Compound; Symmetry; System; Theory; Remark; Energy of formation [eV]
GaIn2N3; C222_1, #20; neutral vacant N site (next to 2 Ga and 2 In), 24 atoms per supercell, pure elements as reference; WC; doubtful: it includes the strain energy of another functional's geometry; 2.39
Ga2Pt2ScZn2; R-3m, #166; neutral Sc-on-Ga antisite, 28 atoms per supercell, pure elements as reference; MACE-MPA-0 (machine-learned potential); -; -0.96
Sb2TiV5; P-4m2, #115; neutral vanadium-on-Ti antisite, 32 atoms per supercell, pure elements as reference; r2SCAN meta-GGA; -; 0.06
AlB3N4; P-43m; neutral B vacancy, 32-atom cell, from the pure elements; DFT (PBEsol); doubtful; 6.96